- α-alumina in R3̄c, tin-on-aluminum substitution, net magnetization 0 μB (q = +1), 1 μB (q = 0): DD-r2SCAN (remark: one charge is never the lowest (negative U); from an extrapolated curve; such barriers missed their lab check, and real ones can be far lower) classical electron-capture energy barrier from the crossing of the configuration-coordinate curves, initial charge +1 0.14 eV
- baddeleyite-type hafnium oxide, hydrogen-tungsten pair (Hᵢ–W_{Hf}), μ_tot(q = +2) = 1 μB, μ_tot(q = +1) = 2 μB, q = +1 in a metastable atomic configuration: r2SCAN (remark: the spin is unsure; the pair isn't bound at some charges; from an extrapolated curve; such barriers missed their lab check, and real ones can be far lower) classical electron-capture energy barrier from the crossing of the configuration-coordinate curves, initial charge +2 0.35 eV
- β-Ga2O3 in C2/m, S on O's site next to interstitial H, on the O site with 3 Ga neighbours at a mean 1.91 Å, net spin 0 μB at charge +3 and 1 μB at charge +2: r2SCAN (remark: one charge is never the lowest (negative U); the pair isn't bound at some charges; one vibration describes it poorly; from an extrapolated curve; such barriers missed their lab check, and real ones can be far lower) classical electron-capture energy barrier from the crossing of the configuration-coordinate curves, initial charge +3 0.01 eV, Marcus barrier for electron capture in charge state +3 0.00 eV
- bixbyite indium oxide, cobalt-on-indium substitution, In site in a shell of 6 O, mean radius 2.18 Å, charge states +1 and 0 with net moments of 1 μB and 2 μB respectively, the 0 state being metastable: HISS (remark: a lower electronic state was found; from an extrapolated curve; such barriers missed their lab check, and real ones can be far lower) classical electron-capture energy barrier from the crossing of the configuration-coordinate curves, initial charge +1 0.35 eV